## tetragonal Co$_3$Pt$_5$ in No. 123, (110) face, 3.8-Å-thick slab
r²SCAN+SOC results
remark: doubtful: it includes the strain energy of another functional's geometry
surface formation energy: 2.19 J/m^2

## orthorhombic Pd$_4$Ag$_3$AuZn$_2$ in No. 38
DFT (PBEsol) results
isotropic aggregate V$_P$: 4.314 km s⁻¹
transverse wave speed c$_T$ in a polycrystalline solid: 2.038 km s⁻¹
Debye temperature from elastic constants: 276.5 K